First-principles data

We ran PET-OMat-S+D3(BJ) (machine-learned potential) on GeO₃Sn [C2/m] (+1.5% biaxial strain in (001), no Poisson relaxation) and found that its energy relative to the unstrained cell is 4.007 meV/atom and its mean in-plane stress, positive in tension is 3.118 GPa.